Calculated properties

Experiment gives UPd2Ge2 (I4/mmm) an ordered moment of 2 μB (ThCr2Si2 type, for U).
Task: estimate the DFT (PBEsol) result for UPd2Ge2 (uranium palladium germanide) (I4/mmm, No. 139) (remark: not the ground state; doubtful).
Answer: density of states within about 0.2 eV of the Fermi level 1.775 states/eV per atom and largest spin moment on one atom 2.011 μB

Task: estimate the MACE-MPA-0 (machine-learned potential) result for VCrB4 (vanadium chromium boride) (Pmma, No. 51).
Answer: lowest optical phonon at the zone centre (negative if imaginary) 122.7 cm⁻¹

Task: estimate the TASK result for PbTiAs2O8 (P-3, No. 147).
Answer: onset of strong absorption (10 per μm) 4.327 eV, reflectance at 589 nm 11.78 %, refractive index at 589 nm 2.045, extinction coefficient at 589 nm 0.000, refractive index at 193 nm 2.333 and extinction coefficient at 193 nm 0.601

Task: estimate the RPA@r2SCAN result for Ti2HfC (titanium hafnium carbide) (P63/mmc, No. 194) (remark: doubtful: it includes the strain energy of another functional's geometry).
Answer: energy of formation -0.45 eV per atom

Task: estimate the OFR2 result for the Mn-Cu-Hg compound MnCu4Hg5 (P4/mmm, No. 123) (under biaxial strain of -1.2% in the (001) plane).
Answer: density of states within about 0.2 eV of the Fermi level 0.337 states/eV per atom, spin polarisation near the Fermi level -16.15 % and largest spin moment on one atom 3.976 μB

Task: estimate the DFT (PBEsol) result for TiBi (P213).
Answer: density 10.18 g/cm³, mean distance to the nearest neighbour 2.848 Å, lattice constant a 5.513 Å and mean distance from the Ti site to its 13 nearest neighbours 3.154 Å

Task: estimate the PET-OMat-S (machine-learned potential) result for the Sc-Pt-Cu-Al compound ScPtCuAl (F-43m, No. 216).
Answer: shear modulus (Hill average) 24.37 GPa, Young's modulus (Hill average) 68.88 GPa, elastic constant C11 150.5 GPa, elastic constant C12 122.6 GPa, elastic constant C44 35.36 GPa and Poisson's ratio (Hill average) 0.413

Task: estimate the HISS result for LaSm3N4 (lanthanum samarium nitride) (Pm-3m, No. 221).
Answer: largest spin moment on one atom 4.954 μB

Task: estimate the DFT (PBEsol) result for La2Co4SiGeN2 (Amm2) (spins ferromagnetic).
Answer: energy of formation -0.77 eV per atom

Task: estimate the HSE06+D3(BJ) result for HfZr2S2Te3Se (P1, No. 1) (Cm atomic arrangement with 31% mixed pairs) (remark: doubtful).
Answer: computed band gap 0.26 eV

Measurements on unstrained LaIrAs (I41md) find a band gap of 0 eV (a metal, no gap).
Task: estimate the LAK result for LaIrAs (I41md) (-3% uniaxial strain along [100]).
Answer: computed band gap 0.00 eV

Task: estimate the hybrid DFT (HSE06) result for Sc4SbTe3 (P2/c).
Answer: density of states within about 0.4 eV of the Fermi level 0.490 states/eV per atom

Q: What does DFT (r2SCAN) give for Ga2AlB2N5 (Imm2) (+1.8% shear strain between [010] and [001])?
A: The mean distance to the nearest neighbour is 1.691 Å, the shortest distance from Ga to its first shell of neighbours is 1.901 Å and the longest distance from Ga to its first shell of neighbours is 1.937 Å.

Q: What does EAM (force field) give for the Ti-Ta-Co-Ni compound TiTaCo4Ni2 (Pmm2, No. 25)?
A: The volume is 12.3 Å³ per atom.

Task: estimate the AM05 result for SnPdTe3Se (P3m1, No. 156).
Answer: computed band gap 0.00 eV

Task: estimate the DFT (PBEsol) result for Fe2Te (iron telluride) (C2/m, No. 12).
Answer: volume 16.0 Å³ per atom

Q: What does DFT-LDA give for the Na-Hg compound NaHg (Pmma, No. 51) (at 4 GPa, starting from the Cmcm structure)?
A: The density of states within about 0.4 eV of the Fermi level is 0.370 states/eV per atom.

Q: What does rVV10 give for carbon diselenide (CSe2) (Pnma, No. 62)?
A: The volume is 28.2 Å³ per atom.

Q: What does hybrid DFT (HSE06) give for LaRh2O6 (lanthanum rhodium oxide) (P-31m, No. 162) (under biaxial strain of -2.4% in the (10-10) plane)?
A: The largest spin moment on one atom is 0.786 μB.

Task: estimate the PET-OMAD-S (machine-learned potential) result for Hg6SSe2Te3 (Pmm2).
Answer: bulk modulus 45 GPa

Task: estimate the DFT (PBEsol) result for the Pt-Au compound PtAu (R-3m, No. 166).
Answer: density of states within about 0.2 eV of the Fermi level 0.608 states/eV per atom and mean Fermi velocity 6.290 10⁵ m/s

Q: What does DFT (PBEsol) give for MgMnRu4Ga2 (P4/mmm) (P4/mmm order with 33% unlike pairs)?
A: The volume is 13.4 Å³ per atom.

Q: What does r2SCAN+D3(BJ) give for PdNb2Se6 (C2/m)?
A: The density of states within about 0.2 eV of the Fermi level is 0.152 states/eV per atom.

Task: estimate the optB88-vdW result for Ge6H14O5 (C2, No. 5) (at 3 GPa) (remark: doubtful).
Answer: hole mass (harmonic mean over directions) 1.728 m_e